Calculated properties

- AgFeInF6 (P321): PBE+U largest on-site spin moment 3.790 μ_B
- Cd3SeTe2 (P3m1), at 3 GPa: PBEsol+D3(BJ) V/N 29.1 Å3/atom
- HfNbCN (P4/mmm): PBEsol C13 118.6 GPa, C33 607.6 GPa, C44 150.2 GPa, VRH Poisson's ratio 0.236, polycrystalline longitudinal sound velocity 7.120 km s⁻¹, isotropic aggregate VS 4.184 km s⁻¹
- TiAl2 (Cmmm), +2% uniaxial strain along [010]: PBEsol N(E) within ~0.2 eV of EF 0.449 states/eV per atom
- AlB5As6 (Pm), under biaxial strain of +1% in the (100) plane: rev-vdW-DF2 calculated minimum direct band gap 0.699 eV
- TaNb4C5 (R-3m): PET-OMAD-S (machine-learned potential) lowest zone-center optical phonon frequency (negative if imaginary) 83.08 cm⁻¹
- Ge9C (R3m): PBE N(E) within ~0.2 eV of EF 0.081 states/eV per atom, GH 46.21 GPa, E_VRH 112.4 GPa, C11 127.3 GPa, C12 39.74 GPa, C13 26.60 GPa
- Y3FeAs3 (Cmce): PBE V/N 22.6 Å3/atom